HSE06+D3(BJ) gives C8H6Te2 (P21/c, #14) (remark: doubtful) a CBM effective mass of 1.75 m₀.

LDA gives Mg2CdZnS4 (P3m1, #156) (+2.4% (0001) biaxial strain) a CBM effective mass of 0.19 m₀.

GLLB-SC gives MgS (magnesium sulfide) (P63mc, #186) a CBM effective mass of 0.31 m₀.

r²SCAN predicts that Cu2SiSe3 (Cmc21, #36) has a CBM effective mass of 0.14 m₀.

HSEsol gives CaPb2S3 (I4/mmm) a CBM effective mass of 0.23 m₀.

PBEsol predicts that SrAgTeBr (P4/nmm, #129) has a CBM effective mass of 0.32 m₀.

mBEEF gives BaSrPt2O6 (P3m1, #156) a CBM effective mass of 2.68 m₀.

HSE06 predicts that Na2CdSnSSe3 (Cm, #8) has a CBM effective mass of 0.23 m₀.

rSCAN gives K2PtI6 (potassium hexaiodoplatinate) (P4/mnc, #128) (remark: doubtful) a CBM effective mass of 0.67 m₀.

r2SCAN+D4 gives CO2 (carbon dioxide) (Pa-3, #205) (at p = 2 GPa) a CBM effective mass of 0.73 m₀.

PBEsol predicts that Li2HgSiSe3Te (P1, #1) (ordered, space group P1, 50% unlike pairs) has a CBM effective mass of 0.15 m₀.

PBEsol+D3(BJ) predicts that ZnSiPAs (Cc) has a CBM effective mass of 0.33 m₀.

HSE03 gives BeCd3S4 (I-42m) a CBM effective mass of 0.21 m₀.

vdW-DF-C09 predicts that YSeCl (Pmmn, #59) (remark: doubtful) has a CBM effective mass of 0.62 m₀.

PBEsol predicts that MgCd3SSe3 (P3m1, #156) (-4.5% biaxial (0001) strain at constant perpendicular cell length) has a CBM effective mass of 0.12 m₀.

HSE06 predicts that cubic CaSiO3 perovskite (Pm-3m) has a CBM effective mass of 0.37 m₀.